compound & space group & case & theory & remark & result \\
\hline
intermetallic HfIr$_{3}$ & Pm-3m & - & HSE06 & not checked against measurements & G/A (ballistic) across (001) 0.785 ×10¹⁵ S/m²; G/A (ballistic) across (110) 0.765 ×10¹⁵ S/m²; G/A (ballistic) across (111) 0.787 ×10¹⁵ S/m²; average Sharvin conductance per unit area over all plane orientations 0.780 ×10¹⁵ S/m² \\
Co/Si-terminated CoSi(100) surface dosed with Co(acac)2 and then Si$_{3}$H$_{8}$ during thermal ALD of CoSi & - & doses: 10 Pa for 2 s then 100 Pa for 10 s, with 5 s purges, acac: acetylacetonate & a mean-field microkinetic model on r²SCAN+rVV10//rev-vdW-DF2 (worse than guessing on published processes) & this model missed its lab check; growth from the precursor alone may be false; the model has no sink for the precursor's carbon, so any that stays limits growth; the precursor may be bound too weakly, as this method favours another spin; the slab's lower magnetic state isn't used; no growth of CoSi, with solid SiO2 favoured; that may be false, as this functional puts deposition too far uphill & net Co deposition per ALD cycle at 400 °C 0.00 atoms/nm²; net Si deposition per ALD cycle at 400 °C 0.00 atoms/nm² \\